{"compound": "Cr2Te2BrI", "system": "sheet", "method": "HSE06 hybrid DFT", "D(E) averaged from about 0.4 eV below to about 0.4 eV above E_F [states/eV per atom]": 0.108, "spin polarization P close to the Fermi level [%]": 73.94, "largest local magnetic moment (spin contribution) [Bohr magnetons]": 3.343}
{"compound": "SnNbZr", "space_group": "I4/mmm, No. 139", "method": "DFT (PBEsol)", "D(E) averaged from about 0.4 eV below to about 0.4 eV above E_F [states/eV per atom]": 0.580}